DFT results

| Compound | Symmetry | observed | Method | Remark | Result |
|---|---|---|---|---|---|
| U-Bi compound UBi2 | #129 | density = 12.38 g/cm³ (tetragonal) | r2SCAN+rVV10 | - | density 12 g/cm³ |
| SrAu6Ge3 | R3 | - | r2SCAN meta-GGA | - | colour CIELAB (L*) 81; colour CIELAB (a*) 0.00; colour CIELAB (b*) 1; colour CIELAB (C*) 1 |
| C10H12O3 | #4 | - | r2SCAN+rVV10 | - | formation energy -0.28 eV per atom |
| lanthanum rhodium phosphide La3Rh7P4 | #12 | - | r2SCAN meta-GGA | - | permittivity at 633 nm (ε1) 4.8; permittivity at 633 nm (ε2) 20 |
| Sr-Ga-Al compound SrGa2Al2 | #139 | - | r2SCAN meta-GGA | - | elastic constant (C11) 109 GPa; elastic constant (C12) 32.9 GPa; elastic constant (C13) 36.4 GPa; elastic constant (C33) 123 GPa; elastic constant (C44) 40.0 GPa; elastic constant (C66) 40.8 GPa |
| Hf2AuC | R-3m | - | r2SCAN meta-GGA | - | formation energy -0.79 eV per atom |
| RaO | Fm-3m | - | r2SCAN meta-GGA | - | energy above hull 0.0 meV/atom; cohesive energy 4.68 eV/atom; density 8.54 g/cm³; formation energy with spin-orbit coupling -2.532 eV/atom |
| strontium copper uranium sulfide Sr2CuUS5 | #36 | - | r2SCAN meta-GGA | - | electrons per atom (filled shells, Cu 3d) 9.7; band centre from the valence band top (filled shells, Cu 3d) -2.07 eV; electrons per atom (filled shells, U 6d) 2.7; electrons per atom (filled shells, U 5f) 2.8; band centre from the valence band top (filled shells, U 5f) -1.53 eV; electrons per atom (filled shells, S 3p) 4.8 |
| Ba1 H1 P1 Sr1 | #38 | - | r2SCAN with spin–orbit coupling | - | valence spin splitting 0.00 meV; valence spin splitting coefficient α 0.05 eV Å; conduction spin splitting 0.00 meV |
| scandium palladium antimonide ScPd9Sb2 | #123 | - | r2SCAN meta-GGA | - | states at the Fermi level per eV per atom of its element (Sc 3d) 0.22; states at the Fermi level per eV per atom of its element (Pd 4d) 0.25; states at the Fermi level per eV per atom of its element (Sb 5s) 0.019; states at the Fermi level per eV per atom of its element (Sb 5p) 0.59 |
| TlBa2LaSe4 | P2/m | - | HSE06 hybrid DFT | - | computed band gap 1.16 eV |
| Ca1 Cl5 Ge1 K1 | #15 | - | r2SCAN+rVV10 | - | mean electron effective mass 1.90 electron masses |
| Sr-Cu-Bi compound SrCuBi2 | #139 | - | r2SCAN+rVV10 | - | states at Fermi level with spin-orbit coupling 0.42 per eV per atom |
| Sr2YAlTe5 | Cmc21 | - | r2SCAN+rVV10 | - | energy above hull 9 meV/atom; cohesive energy 4.25 eV/atom; density 5.18 g/cm³; formation energy with spin-orbit coupling -1.519 eV/atom |
| Zr4SnC2P | P-6m2 | - | r2SCAN meta-GGA | - | mean Bader charge (Zr) 1.73 e; mean Bader charge (Sn) -1.00 e; mean Bader charge (C) -2.18 e; mean Bader charge (P) -1.58 e |
| rubidium cerium manganese oxide Rb2CeMnO4 | #10 | - | r2SCAN+U | - | distance to the next valence band of its spin 0.00 eV |
| cesium rubidium uranium sulfide Cs3Rb2US6 | #12 | - | r2SCAN+rVV10 | - | formation energy -1.39 eV per atom |
| barium lanthanum bismuth sulfide BaLaBi2S6 | #14 | - | r2SCAN+rVV10 shifted to the HSE06 gap | - | refractive index at 589 nm (along b) 3.14; refractive index at 589 nm (at 13° from c) 3.43; refractive index at 589 nm (at 16° from a) 3.67 |
| yttrium tantalum nitride YTa3N6 | #11 | - | r2SCAN with spin–orbit coupling | - | valence spin splitting 0.00 meV; valence spin splitting coefficient α 0.00 eV Å; conduction spin splitting 0.00 meV; conduction spin splitting coefficient α 0.00 eV Å |
| yttrium vanadium oxide YVO4 | #125 | - | r2SCAN meta-GGA | - | electrons per atom (filled shells, Y 4d) 1.1; band centre from the valence band top (filled shells, Y 4d) -3.23 eV; electrons per atom (filled shells, V 3d) 2.9; band centre from the valence band top (filled shells, V 3d) -3.59 eV; electrons per atom (filled shells, O 2p) 4.8; band centre from the valence band top (filled shells, O 2p) -2.50 eV |
| rubidium strontium yttrium chloride RbSrYCl6 | #163 | - | HSE06 hybrid DFT | - | computed band gap 6.84 eV |
| Zr3Zn4In2 | C2/m | - | r2SCAN meta-GGA | - | states at the Fermi level per eV per atom of its element (Zr 4d) 0.98; states at the Fermi level per eV per atom of its element (Zn 3d) 0.013; states at the Fermi level per eV per atom of its element (In 5s) 0.007; states at the Fermi level per eV per atom of its element (In 5p) 0.14 |
| sodium thallium vanadium iodide Na3Tl3VI8 | #166 | - | r2SCAN+U+rVV10 | - | sizes of spin moments (with spin-orbit coupling, V) 2.73 μB |
| Ge1 Pd1 Si2 Sr1 | #107 | - | r2SCAN meta-GGA | - | absorption of a small sphere in water (400 to 700 nm) 14 μm²/μm³; absorption of a small sphere in water (700 to 1350 nm) 5.7 μm²/μm³ |
| As1 Br5 Sr4 | #12 | - | r2SCAN with spin–orbit coupling | - | valence spin splitting 0.00 meV; valence spin splitting coefficient α 0.00 eV Å; conduction spin splitting 0.00 meV; conduction spin splitting coefficient α 0.00 eV Å |
| Si1 Te4 Zr1 | #36 | - | HSE06 hybrid DFT | - | computed least direct gap 0.89 eV; computed band gap with spin-orbit coupling 0.73 eV; computed least direct gap with spin-orbit coupling 0.80 eV |
| sodium copper ruthenium chloride NaCu2RuCl8 | #2 | - | r2SCAN+U+rVV10 | - | formation energy -0.93 eV per atom |
| Ag-Au-Sn compound Ag4Au5Sn | #123 | - | r2SCAN meta-GGA | elastically unstable | elastic constant (C11) 109 GPa; elastic constant (C12) 111 GPa; elastic constant (C13) 103 GPa; elastic constant (C33) 156 GPa; elastic constant (C44) 28.0 GPa; elastic constant (C66) 53.8 GPa |
| ordered OsAs1.5P0.5 | #6 | - | r2SCAN with spin–orbit coupling | - | valence spin splitting 160 meV; conduction spin splitting 45 meV |
| Zr-Ir-Al compound ZrIr6Al5 | #65 | - | r2SCAN meta-GGA | - | permittivity at 633 nm (ε1) 4.5; permittivity at 633 nm (ε2) 13 |
| Na-Ir-Ga compound NaIr2Ga2 | #127 | - | r2SCAN meta-GGA | - | formation energy -0.40 eV per atom |
| Ti2Mn3Al | P4/mmm | - | r2SCAN meta-GGA | - | quadrupole coupling size (Al) 5.47 MHz; highest NQR line (Al) 1.64 MHz |